Calculated properties

tetragonal ordered Sr₀.₇₅Ca₀.₂₅Ag in #123, substitutional lead on the silver site (PbAg), 1/16 substitution; r2SCAN+SOC; electronic DOS in a window of about ±0.4 eV centered on the Fermi energy: 0.630 states/eV per atom
D019 WIr3 in P63/mmc, Y substituting for W, 1 in 6; HSE06; energy of substitution: -0.87 eV
trigonal CoTcCl₆ (cobalt technetium chloride) in #162, neutral hydrogen in an interstitial position (Hᵢ), simulation box of 24 atoms; r2SCAN+rVV10 (remark: doubtful); net spin magnetic moment per cell: 1 μ_B
tetragonal intermetallic NbPd₂ in #139, (100) surface, film 6.7 angstroms in thickness; r²SCAN; γ_surf: 2.51 J m⁻²
tetragonal intermetallic HfNb₂Mo in #123, (110) surface, film 4.6 angstroms in thickness; HSE06; electronic DOS in a window of about ±0.2 eV centered on the Fermi energy: 0.916 states/eV per atom
monoclinic KAuS₃ (potassium gold sulfide) in #15, (001) surface, film 6.9 angstroms in thickness; HISS; VBM depth below vacuum: 5.87 eV
orthorhombic Ru₄SeCl₉Br₂ in #25, two solute atoms far from each other; mBEEF; electronic DOS in a window of about ±0.4 eV centered on the Fermi energy: 0.607 states/eV per atom
tetragonal In₂AsBi in #122, substitutional gallium on the indium site (GaIn), 1/16 substitution; HSE06 (remark: doubtful); calculated largest energy gap near the Fermi level: 0.352 eV; calculated energy of the lowest unoccupied state relative to the highest occupied state: 0.352 eV
orthorhombic Ga₃NP₂ in #44, neutral gallium vacancy defect (VGa) (next to 2 N and 2 P), vs. pure elements, 30 atoms/cell; r²SCAN; defect formation energy: 4.02 eV
Sn2GeSi11 in Cm, neutral Si vacancy (site 7 of 11), 42-atom cell; LDA; calculated energy of the lowest unoccupied state relative to the highest occupied state: 0.000 eV
PaCl₄ (protactinium chloride), thin (001)-oriented layer, approximately 8 Å thick, with I on the outermost Cl sites; PBEsol; max. atomic spin moment ms: 1.044 μ_B
InPS2Se2 in P1, Sn substituting for In, 1 in 6; r2SCAN+D3(BJ) (remark: doubtful); energy of substitution: 1.45 eV